Calculated properties

r2SCAN+rVV10 run on GaAs(110) slab, initially bare, with F surface coverage of 1.5 atoms per square nanometre, cell area 1.35 nm² (remark: a rebuilt layer, which a real surface needn't reach; this method missed its lab check on level shifts) finished: vacuum-referenced VBM of the slab's upper half = -5.47 eV, conduction band minimum of the slab's upper half relative to vacuum = -4.32 eV